Computed values

Crystal	Case	Method	Remark	Result
the reaction SiF3* → SiF2* + F* on Co/Si-terminated CoSi2(110)	-	rev-vdW-DF2	this method missed its lab check	Ea from the adsorbed reactant 0.50 eV
1.4×10²¹ cm⁻³ Cd-doped InAlP2 (P-4m2 host, Al-site dopant fraction 12.5%)	ordered alloy phase, periodic dopants in the neutral charge state, undoped r2SCAN lattice vectors, spin-orbit effects omitted	DFT-r2SCAN	not checked against measurements	Ec(0.21 of Γ→Z) − E_CBM in the undoped host 0.133 eV; doped-minus-undoped energy of the conduction valley at 0.21 of the way from Γ to Z relative to the conduction band edge -0.027 eV; undoped-host energy of the conduction-band valley at R measured from the conduction band minimum 0.264 eV; Δ energy of the R conduction valley above the CBM, doped vs. undoped -0.053 eV
β-Si3N4(0001) with 6.0 NH2 and 6.0 NH per nm²	band of the symmetric C-H stretch of CH2 bonded to two C (one mode per cell) at the reacting site after the step N-H* + Ru(EtCp)(dmpd) → N-Ru(EtCp)* + Hdmpd (dmpd = 2,4-dimethylpentadienyl), 1.5 nm² cell	r²SCAN+rVV10	the product may have lower forms	mean length of the bonds involved in the stretch 1.099 Å; longitudinal Cartesian force constant between the bonded atoms 28.0 eV/Å²
non-crystalline In–Ga–Zn oxide with [In]:[Ga]:[Zn] = 2:1:2	O atom (bonded to 1 In, 1 Ga and 2 Zn; 2.52 Å from the defect) at interstitial H (charge -1; as H on metal; nearest metals Ga at 1.6 Å, Ga at 1.9 Å, Zn at 3.1 Å, In at 3.1 Å and Ga at 3.4 Å)	DFT-r2SCAN	such values missed their lab check; a learned potential made the glass; usually not the lowest form at this charge; includes a lasting rearrangement of the glass	nuclear quadrupole coupling constant C_Q of ¹⁷O 4.13 MHz; EFG asymmetry parameter η 0.67
amorphous indium-gallium oxide (1:5 In:Ga)	O atom (bonded to 3 Ga; 3.33 Å from the defect) at interstitial H (charge +1; as a hydroxyl; nearest metals Ga at 2.5 Å, Ga at 2.6 Å, In at 2.8 Å, Ga at 2.8 Å and In at 2.9 Å)	DFT-r2SCAN	not checked against measurements; a learned potential made the glass; without the cell's charged background, about 0.2 eV higher per unit of positive charge; with the core hole its sign may differ	initial-state contribution to the O 1s binding energy shift from the average over O atoms in the defect-free film 0.17 eV; initial-state chemical shift of the O 1s XPS binding energy from the same atom's defect-free value 0.11 eV
amorphous Ga-Zn oxide (Ga:Zn = 1:2)	O atom (bonded to 1 Ga and 2 Zn; 3.92 Å from the defect) at an O vacancy (charge 0; the missing O was bonded to 1 Ga and 3 Zn; nearest metals Zn at 1.6 Å, Zn at 1.7 Å, Ga at 1.8 Å, Zn at 2.3 Å and Zn at 3.5 Å)	LAK on r²SCAN geometries	such values missed their lab check; a learned potential made the glass	nuclear quadrupole coupling constant C_Q of ¹⁷O 4.36 MHz
amorphous gallium-zinc oxide (1:5 Ga:Zn)	O atom (bonded to 4 Zn; 2.46 Å from the defect) at an O vacancy holding one H (charge -1; as H on metal; the missing O was bonded to 1 Ga and 3 Zn; nearest metals Ga at 1.6 Å, Zn at 1.7 Å, Zn at 2.1 Å, Zn at 2.2 Å and Zn at 3.0 Å)	LAK on r²SCAN geometries	such values missed their lab check; a learned potential made the glass; it may ionize in a larger cell; metals trap two of the electrons, and in HSE06 such forms are almost never as stable as charge +1	nuclear quadrupole coupling constant C_Q of ¹⁷O 2.28 MHz
β-ZrF4 (-111) facet	ligand transfer F* + Al(CH3)3 → CH3* + AlF(CH3)2, which hands CH3 to a top Zr atom (originally bonded to 6 F), 1.80 nm² slab cell	rev-vdW-DF2//r²SCAN+rVV10	not checked against measurements	energy of the most strongly bound state found relative to the separated reactants -1.25 eV; energy change from the most tightly bound state found to the separated products 1.61 eV
aqueous cleavage of the Si-Si bond of SiF3-SiH2PH2 (a cluster model of phosphorus-doped silicon) by water	pure water, 3 explicit water molecules added, via the associative pathway	ωB97M-V/SMD//B3LYP-D4	this method missed its lab check	electronic energy of the reactant complex relative to the isolated reactants -26.5 kJ mol⁻¹; E_elec rel. to isolated reactants (TS1, Si-O formation/H transfer) 5.2 kJ mol⁻¹; electronic energy of the intermediate (IM, adduct) relative to the separated-reactant asymptote -41.0 kJ mol⁻¹; ΔE(TS2) relative to separated reactants, Si-Si bond cleavage with H transfer 46.4 kJ mol⁻¹; electronic energy of the product complex relative to the isolated reactants -124.4 kJ mol⁻¹
the reaction CH3OH* → CH2OH* + H* on Rh(211) precovered with 1.7 (Cp) per nm²	1.78 nm² cell	rev-vdW-DF2	not checked against measurements; the search may have missed a lower arrangement of the layer	reaction energy at infinite separation of the adsorbed species -0.40 eV
migration of the O atom deeper into Pt at its (111) surface	weakest-bound of 7 O adatoms per supercell (14.8 atoms/nm²), from its preferred subsurface site in the top 2.15 Å to its preferred site 2.15 to 4.3 Å below the surface, others still adsorbed	rev-vdW-DF2	not checked against measurements; a host atom moved far off its site; metastable, as a structure with a displaced host atom lies lower; the saddle leads to a state with a displaced host atom	overall activation energy (no ZPE) 1.78 eV; ZPE-corrected barrier minus uncorrected barrier -0.05 eV; attempt frequency at 300 °C 1.2e+13 s⁻¹
reaction Ta(N(CH3)2)5(g) + (CH3)3CNH2(g) → TaN(s) + CH3C(CH2)CH3(g) + 5/2 C2H2(g) + 5 HCN(g) + 23/2 H2(g)	-	r²SCAN+rVV10//rev-vdW-DF2	this method missed its lab check, putting depositions too far uphill	ΔE_elec of reaction 19.48 eV; Gibbs reaction energy at 200 °C, all gases at 1 bar each 4.39 eV; Gibbs reaction energy at 300 °C, all gases at 1 bar each 1.88 eV; Gibbs reaction energy at 400 °C, all gases at 1 bar each -0.66 eV
reaction Pt(CH3)3(Cp)* → Pt(CH3)3* + (Cp)* on Si-terminated PtSi(011) (axes b < a < c) precovered with 3.8 CH3 per nm²	slab cell with a surface area of 1.58 nm²	RPBE//rev-vdW-DF2	the barrier may be too high, as the path starts above the reactants' lowest state; the saddle has no imaginary mode on a rigid slab; the clean surface's value is doubtful; it binds differently on the clean surface; further bonds break past the saddle	change in transition-state energy from the clean surface, with both energies relative to the gas 0.82 eV
amorphous In-Ga-Zn oxide (In:Ga:Zn = 2:3:1)	Ga atom (bonded to 4 O; 3.75 Å from the defect) at an O vacancy (charge +2; the missing O was bonded to 2 Ga and 1 Zn; nearest metals Ga at 1.7 Å, Ga at 2.3 Å, Zn at 2.5 Å, Ga at 3.4 Å and Zn at 3.7 Å)	DFT-r2SCAN	such values missed their lab check; a learned potential made the glass; includes a lasting rearrangement of the glass	⁷¹Ga QCC (C_Q) 10.8 MHz; EFG asymmetry parameter η 0.15
gaseous CFClBr	name: bromochlorofluoromethyl radical	G0W0@ωB97X-D3(BJ)//ωB97X-D3(BJ)	not checked against measurements	binding energy of the occupied level numbered 13 from the HOMO, degenerate sets counted once 21.8 eV; binding energy of the occupied level numbered 14 from the HOMO, degenerate sets counted once 25.7 eV; binding energy of the occupied level numbered 15 from the HOMO, degenerate sets counted once 27.8 eV; binding energy of the occupied level numbered 16 from the HOMO, degenerate sets counted once 39.3 eV
argutite (GeO2)	oxygen divacancy (V_O–V_O), charge +1, spin 1/2, about C2h symmetry, nucleus: O with 3 Ge at 1.85 to 1.95 Å, 3.14 Å from the atom with the most spin, mean of 4 alike	DFT-HSE06	-	¹⁷O principal hyperfine coupling constant (smallest in magnitude) -8.52 MHz; ¹⁷O HFC principal value Aii (second largest in magnitude) -8.66 MHz; ¹⁷O principal hyperfine coupling constant (largest in magnitude) -14.3 MHz; core contribution to the ¹⁷O Fermi contact term 1.21 MHz